Calculations on Mg at the (20-21)[1-210] symmetric tilt grain boundary in hcp Ru (substituting for Ru 2.2 Å from the boundary plane, one solute atom per 0.72 nm²) with DFT (r2SCAN) (remark: this method missed its lab check) yield an E<sub>seg</sub> relative to a substitutional site in bulk Ru (negative if bound) of -0.29 eV.
With DFT (PBEsol), we obtain for Ta-segregated Ru(0001)/TaN(0001) coincidence interface, with TaN in the WC prototype and N-terminated (one solute atom per 1.01 nm², matched at 16:13 surface cells, rotated by 13.9°, TaN strained by 2.2% and 2.2%) (remark: not checked against measurements; an idealized interface, with no sites tried inside the TaN) an E<sub>seg</sub> at the most favorable segregation site, relative to a substitutional site in bulk Ru (negative if bound) of -1.84 eV.
With DFT (PBEsol), we obtain for Ni at the Ru/Ti coincidence interface (Ru(0001) ∥ Ti(0001)) (one solute atom per 1.01 nm², matched at 16:13 surface cells, rotated by 13.9°, Ti strained by 2.2% and 2.2%) (remark: not checked against measurements; an idealized interface, with no sites tried inside the Ti) an E<sub>seg</sub> at the most favorable segregation site, relative to a substitutional site in bulk Ru (negative if bound) of -0.61 eV.
Calculations on Sn at the coincidence interface of Ru(0001) with O-terminated α-quartz SiO2(0001) (one solute atom per 0.82 nm², matched at 13:4 surface cells, rotated by 13.9°, SiO2 strained by -0.9% and -0.9%) with DFT (PBEsol) (remark: not checked against measurements; an idealized interface, with no sites tried inside the SiO2) yield an E<sub>seg</sub> at the most favorable segregation site, relative to a substitutional site in bulk Ru (negative if bound) of -1.52 eV.
With r2SCAN+rVV10, we obtain for Zn dopant at the coincidence-site-lattice interface between Ru(0001) and two stacked graphene sheets (substituting for Ru 3.3 Å from the interface plane, one solute atom per 0.82 nm², matched at 13:16 surface cells, rotated by 13.9°, graphene strained by -1% and -1%) (remark: not checked against measurements; an idealized interface, with no sites tried inside the graphene) an E<sub>seg</sub> relative to a substitutional site in bulk Ru (negative if bound) of 0.08 eV.